First-principles data

isolated Au adatom on Au(111)
functional: r²SCAN+rVV10
remark: this method missed its lab check on metal adatoms
ΔE_ads from the free atom (negative = exothermic): -2.966 eV

CaCdGe (P-62m), r2SCAN structure
functional: LAK
remark: its Fermi surface is small, so slight doping could change this greatly
Sharvin conductance per unit area through the (0001) plane: 0.0129 ×10¹⁵ S/m²
Sharvin conductance per unit area through the (10-10) plane: 0.0106 ×10¹⁵ S/m²
Sharvin conductance per unit area through the (11-20) plane: 0.0105 ×10¹⁵ S/m²
Sharvin conductance per unit area through the (10-11) plane: 0.0126 ×10¹⁵ S/m²

polar orthorhombic (Pca21) Hf0.5Zr0.5O2 with Y on 3.12% of the cation sites, Ga on 3.12% of the cation sites and compensating vacancies on 1.56% of the O sites, stress-free, one quasi-random Hf15Zr15YGaO63 cell
functional: r²SCAN+rVV10
remark: not checked against measurements
a-axis length: 5.244 angstrom
b lattice parameter: 5.046 angstrom
c: 5.076 angstrom

TiO2 (anatase, 12 f.u.) with 2 of the Ti sites occupied by Lu and 1 of the O sites vacant, energetically most favorable arrangement found, stress-free cell (P1), referred to ideal anatase axes with a ≤ b, mechanically clamped single-domain response at 0 K
functional: DFT-LDA
remark: the same calculation in r2SCAN+rVV10 missed its lab check
orientationally averaged static dielectric constant: 33.4
a-axis static dielectric constant: 42.8
b-axis static dielectric constant: 36.6
static dielectric constant along c: 20.8

pair of neutral Si and Ta atoms in vacuum, lowest state found, V(r)/(Z_1Z_2e²/4πε_0r)
functional: scalar-relativistic r²SCAN
remark: not checked against measurements; lacks spin-orbit coupling, which matters here
screening function Φ(R = 0.9 Å): 0.0113
screening function Φ(R = 1 Å): 0.00795
screening function Φ(R = 1.1 Å): 0.00551
screening function Φ(R = 1.2 Å): 0.00380
screening function Φ(R = 1.3 Å): 0.00261
screening function Φ(R = 1.4 Å): 0.00178

wurtzite-type GaN with beryllium substituted on 25% and tin on 25% of the cation sites, zero pressure, one Ga24Be12Sn12N48 SQS
functional: DFT (PBEsol)
remark: the same calculation in r2SCAN+rVV10 missed its lab check
in-plane optical dielectric constant (perpendicular to c): 6.62
out-of-plane optical dielectric constant (parallel to c): 6.79

elementary step acac* + HCOOH* -> Hacac* + HCOO* on the Mo(110) surface, Hacac: acetylacetone (enol), acac: acetylacetonate
functional: r²SCAN+rVV10//rev-vdW-DF2
remark: not checked against measurements
ΔEr (each adsorbed species calculated separately): 0.05 eV

vanadium-for-zirconium substitution in an isolated 1T-phase ZrS2 monolayer
functional: dielectric-dependent range-separated hybrid r²SCAN
favoured charge state q for EF in the middle of the gap: -1 e
most positive thermodynamically stable charge: 2 e
lowest thermodynamically stable charge state: -2 e

unsupported (001) thin film of I41/amd anatase TiO2 with a thickness of 6 metal-atom layers, 2×2 in-plane cell, uptake of 3 NH3 per face per 57 Å²
functional: r²SCAN+rVV10
remark: not checked against measurements; sensitive to the arrangement of H
absolute electrostatic potential energy difference between the vacuum regions on either side of the slab: 0.57 eV
Δ(E_vac − E_VBM) relative to the bare film (bulk VBM, mean of the two faces): -1.92 eV

reaction SiH3SiH2* → SiH3* + SiH2* on Si/Ti-terminated C54-TiSi2(131) (axes a < b < c)
functional: r²SCAN+rVV10//rev-vdW-DF2
remark: not checked against measurements; an adsorbate has partly split
ΔEr (each adsorbed species calculated separately): -0.90 eV

tetragonal (P42/nmc) HfO2 with La on 6.25% of the cation sites and F on 3.12% of the anion sites, stress-free, one quasi-random Hf30La2O62F2 cell
functional: DFT (PBEsol)
remark: the same calculation in r2SCAN+rVV10 missed its lab check; the tetragonal cell is distorted, and is tetragonal only on average; linear only in small fields; functionals disagree widely
one third of the trace of the static dielectric tensor at fixed strain: 34.4
ε_min^S (static, smallest principal value): 19.4
middle principal static relative permittivity at fixed strain: 36.6
largest principal static relative permittivity ε^S: 47.1

model SiOCH: methylated a-SiO2, 2.8 Si-CH3 nm⁻², 1.4 OH nm⁻², reaction Hhfac → hfac* + H* (by O-H scission, opening one of the surface's Si-O bonds; Hhfac = hexafluoroacetylacetone (enol)), simulation cell cross-section 1.45 nm²
functional: HSE06-D3(BJ)//r²SCAN+rVV10
remark: not checked against measurements; one patch of a glass that a learned potential made; the slab may have a lower form
ΔE_rxn (separated reactants → adsorbed products): 0.33 eV

[AuCl(H2O)] + Cl⁻ = [AuCl2]⁻ + H2O in water
functional: DLPNO-CCSD(T)/CBS//B3LYP-D4 plus ωB97M-V/SMD solvation with no outer waters
remark: the same calculation in ωB97M-V/SMD missed its lab check; the method's mean absolute error on like measurements is 9.5 log units
base-10 logarithm of the binding constant K at 25 °C: 15.4

AlN(10-10) surface with every topmost Al capped by one NH2 and every topmost N by one H, Al atom (in C3H9AlNO; bonded to O and N, and to 2 N of the surface) of the adsorbed product of the step N-AlMe(OiPr)* + NH3 → N-Al(NH2)(OiPr)* + CH4 (earlier: AlMe2(OiPr) monomer binds at N-H and loses Me as CH4), adsorbed at a surface density of 1.08 × 10¹⁴ per cm²
functional: r²SCAN+rVV10
remark: the product may have lower forms
length of the Al–O bond: 1.76 angstrom
length of the Al–N bond: 1.82 angstrom
d_min(Al_ads–N_surf): 1.90 angstrom
longest Al–N bond length to the surface: 1.93 angstrom
height z (z = 0 at the top heavy atom of the adsorbate-free surface): 0.1 angstrom

O vacancy near the amorphous Al2O3/amorphous SiO2 interface, 5.2 Å deep in amorphous Al2O3 measured from interface 1, site bonded to 4 Al atoms, Fermi level at its own VBM, O2 molecules as reservoir
functional: HISS
remark: one site in one model; not checked against measurements
formation energy of the 0 charge state: 7.28 eV
formation energy of the -1 charge state: 13.42 eV

reaction ZrCl4(g) + SiH3N(CH3)2(g) → Zr(N(CH3)2)Cl3(g) + SiH3Cl(g) (ligand exchange)
functional: ωB97M-V//ωB97X-D3(BJ)
remark: not checked against measurements
activation enthalpy at 298 K relative to the separated reactants on the singlet surface: 20.4 kJ/mol

gas-phase dissociation Nb(NMe2)5⁺ → Nb(NMe2)4 + NMe2⁺
functional: ωB97M-V//ωB97X-D3(BJ)
remark: not checked against measurements; a ground state's spin is unsure; the ion is taken intact, though it has a lower isomer
E_diss at 0 K: 4.73 eV

reaction Ti(Cp)* + H* → Ti* + CpH* on Si-terminated TiSi(210) (axes b < c < a)
functional: rev-vdW-DF2
remark: this method puts whole depositions too far uphill
ΔEr (each adsorbed species calculated separately): 2.18 eV

amorphous oxide with a metal composition of In:Ga:Zn = 3:1:2, H atom (neighbours In at 1.74 Å (which has 5 O); nearest O at 2.88 and 2.96 Å) at interstitial H (charge -1; as H on metal; nearest metals In at 1.7 Å, In at 3.1 Å, In at 3.3 Å, Ga at 3.6 Å and Zn at 3.7 Å)
functional: r2SCAN meta-GGA
remark: such values missed their lab check, which had only other elements; a learned potential made the glass; usually not the lowest form at this charge
C_Q (e²qQ/h) of ²H: 0.056 MHz
quadrupolar asymmetry parameter ηQ: 0.04

NH2/NH-terminated a-Si3N4 (4.3 NH2 nm⁻², 4.3 NH nm⁻²), etch step (*N)2(*NH)SiF + H2O(g) → (*N)(*NH)SiF(OH) + *NH (H2O breaking the Si-N back bond (to *N)), at the Si atom initially bonded to one F (1.61 Å) and three N (1.70, 1.78, 1.82 Å), 1.82 Å bond cleaved, 1.16 nm² surface cell
functional: r²SCAN+rVV10
remark: one patch of a glass that a learned potential made; one site of one small amorphous model; the surface is metastable, as it has a lower form
TS Hirshfeld charge (reacting Si atom): 0.54 e
TS Hirshfeld charge (reacting O atom): -0.20 e
TS Hirshfeld charge (reacting H atom): 0.13 e

the gas-phase ion-pair formation e⁻ + CF3NO → CF3⁻ + NO⁺ + e⁻, parent molecule: trifluoronitrosomethane
functional: r²SCAN-D4//ωB97X-D3(BJ)
remark: not checked against measurements
thermochemical reaction threshold ΔE(0 K): 9.57 eV

the gas-phase dissociative ionization e⁻ + Co(NMe2)2 → Co(NMe2) + NMe2⁺ + 2 e⁻
functional: r²SCAN-D4//ωB97X-D3(BJ)
remark: not checked against measurements; a ground state's spin is unsure; the ion is taken intact, though it has a lower isomer
thermochemical reaction threshold ΔE(0 K): 11.52 eV

B2 BeTi
functional: r²SCAN + Boltzmann transport with electron-phonon scattering
remark: this method missed its lab check on Hall coefficients for a constant mean free path
ordinary RH at 295 K (low-field limit, negative if electron-like): 12.8 ×10⁻¹⁰ m³/C
Hall mobility limited by electron-phonon scattering at T = 295 K: 58 cm²/Vs

reduced-density amorphous InGaZnO4 (ρ = 5.53 g cm⁻³), O atom (bonded to 2 In and 1 Zn at 1.97 to 2.07 Å), melt-quench model no. 8, without defects
functional: LAK on r²SCAN geometries
remark: such values missed their lab check; a learned potential made the glass
C_Q(¹⁷O): 4.63 MHz